Crystal; System; Method; Remark; Silicon 2p3/2 ionisation energy referred to the adsorbate-free surface's vacuum level after calibration against a single measured line [eV]; Binding energy offset of the silicon 2p3/2 photoemission peak from the substrate's own peak [eV]; Initial-state term of ΔEB(Si 2p3/2) relative to the substrate line [eV]; Si 2p3/2 final-state shift vs. the substrate line [eV]
bare β-Si3N4(0001); "surface Si atom (bonded to 3 N, and to C of the adsorbate; 0.2 Å below the adsorbate-free surface's top heavy atom) beside intact adsorbed RuCp2, coverage 0.67 per nm²"; r²SCAN ΔSCF on r²SCAN+rVV10 geometries; "its lab check passed, but had no case like this; the surface is metastable, as it has a lower form; partly dissociated, with a bond stretched by over 18%"; 106.59; -0.22; -0.03; -0.19